First-principles data

formula; space group; case; method; remark; isotropic part of the ¹⁷O hyperfine tensor [MHz]; ¹⁷O axial hyperfine parameter b with A∥ = a + 2b [MHz]
alpha-quartz SiO2; P3221; N on O's site next to Sn on Si's site, charge 0, spin 1/2, about C1 symmetry, nucleus: O with 2 Si at 1.61 Å, 3.01 Å from the atom with the most spin; r2SCAN on HSE06 geometries; in a test radical the isotropic part was over 25% off the all-electron value; -2.76; -1.27